Computed values

[one-shot HSE06 on r2SCAN+rVV10 orbitals and geometries] freestanding rutile-type SnO₂ (P42/mnm) nanosheet with (110) faces and a thickness of 6 cation layers, 2×1 cell with bare faces: 2 In substituted for Sn, 1 V_O, 43 Å² cell, dopant layer = 2nd cation layer from the surface (remark: the same calculation in r2SCAN+rVV10 missed its lab check): segregation energy of In from the film's middle, negative if favorable = -0.090 eV per In
[r2SCAN+rVV10] freestanding rutile-type TiO₂ (P42/mnm) nanosheet with (110) faces and a thickness of 6 cation layers, 2×1 cell with bare faces: 2 In substituted for Ti, 1 V_O, 38 Å² cell, dopant layer = 2nd cation layer from the surface (remark: this method missed its lab check): segregation energy of In from the film's middle, negative if favorable = -0.161 eV per In
[one-shot HSE06 on r2SCAN+rVV10 orbitals and geometries] unsupported 6-cation-layer HfO₂ (1̄11) slab cleaved from the monoclinic P21/c phase, clean surfaces, 2 In substituting for Hf and 1 O vacancy per 44 Å² cell, dopants in the subsurface (second) cation layer (remark: the same calculation in r2SCAN+rVV10 missed its lab check; includes a move of the O vacancy to the surface): segregation energy of In from the film's middle, negative if favorable = -0.270 eV per In
[r2SCAN on r2SCAN+rVV10 geometries] (0001)-cut slab of B4 (wurtzite, P63mc) ZnO with 7 cationic layers and vacuum on both sides, 2×2 cell, with 2 × (OH⁻ added on the positive face and H⁺ added on the negative face), doped with 1 In for Zn and 1 N for O per 36 Å² cell, dopants in the outermost cation layer at the polarization's negative face (remark: the same calculation in r2SCAN+rVV10 missed its lab check): segregation energy of In from the film's middle, negative if favorable = -1.156 eV per In